We ran LDA (VWN) on cubic MgHfPtZn intermetallic in F-43m, No. 216 (-1.5% (001) biaxial strain) and found that its calculated energy band gap is 0.00 eV.
When Al4TeSeS2 in R3m (at 4 GPa) is calculated with rVV10, the frequency of the lowest Γ-point optical mode (negative values denote imaginary frequencies) is 34.89 cm^-1.
When Ag3PS4 in Pmn21 is calculated with r²SCAN, the frequency of the lowest Γ-point optical mode (negative values denote imaginary frequencies) is 23.69 cm^-1.
When cubic nickel tin oxide (Ni2SnO4) in Fd-3m, No. 227 (at the lattice parameters of Ni2GeO4) is calculated with r²SCAN, the avg. NN distance rNN is 1.937 Å and the mean distance between the tin site and the 4 closest atoms is 1.920 Å.